Simulation summary

Q: What does PBE+D3(BJ) give for Cs2Pb2BrCl5 (I4/mmm) (remark: doubtful: the cell and its end members may not have kept one structure)?
A: The ΔH_mix relative to CsPbBr3 (Pm-3m) and CsPbCl3 (Pm-3m) is 1.770 meV per atom.

Q: What does r2SCAN+D3(BJ) give for Cs2Pb2Br3Cl3 (Fmmm) (remark: doubtful: it includes the strain energy of another functional's geometry)?
A: The ΔH_mix relative to CsPbBr3 (Pm-3m) and CsPbCl3 (Pm-3m) is 2.310 meV per atom.

Task: estimate the PBE+D3(BJ) result for tetragonal Cs2Pb2Br5Cl (I4/mmm, No. 139) (remark: doubtful: it includes the strain energy of another functional's geometry).
Answer: ΔH_mix relative to CsPbBr3 (Pm-3m) and CsPbCl3 (Pm-3m) 1.412 meV per atom